V9Mo2 [C2/m] was studied in HISS, where its electronic density of states near the Fermi level (within about 0.4 eV) equals 0.994 states/eV per atom. Within HLE17, the (1 1 0) surface of silver astatide [F-43m] (14.1 Å thick layer) (remark: doubtful: the cells may differ in a second way, such as a distortion that only some of them made, so their differences needn't come from the stated change) is found to have a calculated electronic band gap of 1.7 eV. The (0 1 0) surface of CoNi [Pnma] (7.9 Å thick layer) was studied in r2SCAN, where its electron work function equals 5.0 eV. The (1 0 0) surface of LaMn2GeSi [I4mm] (4.0 Å thick layer) was studied in HSE06 (remark: doubtful: it includes the strain energy of another functional's geometry), where its surface energy γ equals 1.4 J/m². Within WC, a two-dimensional structure of Sn5GeS6 (remark: doubtful) is found to have an electron affinity (EA) of 3.2 eV. The (0001) surface of Ti6Sn2O [P-3m1] (18.9 Å thick layer) was studied in SOGGA, where its electronic density of states near the Fermi level (within about 0.2 eV) equals 1.145 states/eV per atom. Within HSE06, the (0 0 1) surface of SrMg4Ag2 [P42/mnm] (11.4 Å thick layer) (remark: doubtful: it includes the strain energy of another functional's geometry) is found to have a surface energy γ of 0.8 J/m². The (1 0 0) surface of La3PtTe2 [I4/mmm] (8.9 Å thick layer) was studied in TM (remark: doubtful: it includes the strain energy of another functional's geometry), where its surface energy γ equals 0.9 J/m².